CuIn2 (space group P4/mmm)
functional: r²SCAN
calculated density: 7.692 g/cc
⟨d_NN⟩: 2.739 angstrom
lattice parameter a: 4.491 angstrom
c: 3.138 angstrom
average distance from the Cu site to its 10 nearest neighbors: 2.819 angstrom

Na2Ga2O2SSe (space group Pm)
functional: MACE-MPA-0 (machine-learned potential)
V/N: 19.8 Å^3/atom

Y6Pt3Al2Ga (space group C2)
functional: HSE
heat of formation: -0.99 eV/atom

cubic boron arsenide
functional: PET-OMat-S (machine-learned potential)
average lattice thermal conductivity at 300 K: 1062 W m-1 K-1
average lattice thermal conductivity of the isotopically pure crystal at 300 K: 1207 W m-1 K-1
measured: thermal conductivity 1200 W/(m K) (zincblende, single crystal, two-step CVT growth)

Sn2WMoS8 (space group P3m1)
functional: r2SCAN+SOC
calculated band gap: 0.00 eV

Heusler FeCo2Ga, +1.6% isotropic strain within the (001) plane
functional: mBEEF
DOS near E_F (about ±0.2 eV): 0.392 states/eV per atom
average electron speed at the Fermi level: 4.670 10⁵ m/s
spin polarisation near the Fermi level: 1.15 %
maximum local spin moment: 2.876 μB
energy relative to the unstrained structure: 5.473 meV per atom
average in-plane stress (tensile positive): 4.426 GPa

Sc6Al2CN (space group Fm-3m), under uniaxial strain of +2.4% in the [111] direction, other dimensions fixed
functional: MS1
DOS near E_F (about ±0.2 eV): 0.331 states/eV per atom
energy relative to the unstrained structure: 5.741 meV per atom
σ (uniaxial, tension positive): 4.846 GPa

LiVF6 (space group C2/m), uniaxial [001] strain of +1.2%
functional: PET-OMAD-S (machine-learned potential)
V/N: 13.5 Å^3/atom